Computed values

Crystal	Symmetry	System	Functional	Result
Mn<sub>3</sub>Ga<sub>2</sub>Al(010) surface	#65	11.4 Å thick film	DFT-LDA	density of states N(E) averaged over approximately E<sub>F</sub> ± 0.2 eV 0.730 states/eV per atom; spin polarization near the Fermi level -6.13 %; maximum site-projected spin moment 3.442 Bohr magnetons
C54 titanium digermanide(001) surface	-	6.5 Å thick film	r2SCAN+rVV10	density of states N(E) averaged over approximately E<sub>F</sub> ± 0.2 eV 0.971 states/eV per atom
Zr<sub>2</sub>TiZn<sub>3</sub>	#123	-	WC	density of states N(E) averaged over approximately E<sub>F</sub> ± 0.2 eV 0.351 states/eV per atom
V<sub>3</sub>PdCu(110) surface	#107	8.5 Å thick film	optB86b-vdW	density of states N(E) averaged over approximately E<sub>F</sub> ± 0.2 eV 1.038 states/eV per atom
TiTaSn	-	(001) film, about 7 Å thick	optB86b-vdW	density of states N(E) averaged over approximately E<sub>F</sub> ± 0.2 eV 0.747 states/eV per atom
LaYNi<sub>4</sub>Sn<sub>2</sub>(11-20) surface	#187	10.9 Å thick film	HSE06 hybrid DFT	density of states N(E) averaged over approximately E<sub>F</sub> ± 0.2 eV 0.586 states/eV per atom
NbRuCu(110) surface	#107	11.4 Å thick film	DFT-LDA	density of states N(E) averaged over approximately E<sub>F</sub> ± 0.2 eV 0.659 states/eV per atom
Fe<sub>2</sub>Ga<sub>3</sub>(0001) surface	#164	19.5 Å thick film	optB86b-vdW	density of states N(E) averaged over approximately E<sub>F</sub> ± 0.2 eV 0.655 states/eV per atom; spin polarization near the Fermi level -23.91 %; maximum site-projected spin moment 2.269 Bohr magnetons